First-principles data

Task: estimate the r²SCAN result for the (100) surface of KNa2P [Pmmn] (19.6 Å film).
Answer: γ_surf 0.5 J/m²